Simulation summary

compound & space group & case & functional & remark & result \\
\hline
HfO$_2$ & Pca2$_1$ & Al dopant on a Hf site paired with a missing O atom, charge 0, spin 1/2, on the O site with 4 Hf at a mean 2.18 Å, about C1 symmetry, nucleus: O with 4 Hf at 2.12 to 2.32 Å, 4.12 Å from the atom with the most spin & HSE06 & the electron may be partly the host's own; the sign means little, as η is near 1 & ¹⁷O NQCC -1.17 MHz; EFG asymmetry parameter η 0.99 \\
α-Al$_2$O$_3$ & R$\bar{3}$c & F dopant on an O site paired with a Ga dopant on an Al site, charge 0, spin 1/2, about C1 symmetry, nucleus: O with 3 Al at 1.81 to 1.93 Å and 1 Ga at 2.25 Å, 2.25 Å from the atom with the most spin & r2SCAN on HSE06 geometries & this charge is never the stable one & ¹⁷O NQCC 2.32 MHz; net unpaired spin inside the atomic Voronoi polyhedron 0.064 electrons \\
quartz (SiO$_2$) & P3$_2$21 & Ga dopant on a Si site paired with a Ge dopant on a Si site, charge +1, spin 1, about C1 symmetry, nucleus: O with 1 Si at 1.70 Å and 1 Ga at 1.90 Å, 2.84 Å from the atom with the most spin & r2SCAN on HSE06 geometries & - & ¹⁷O NQCC -8.37 MHz; net unpaired spin inside the atomic Voronoi polyhedron 0.617 electrons \\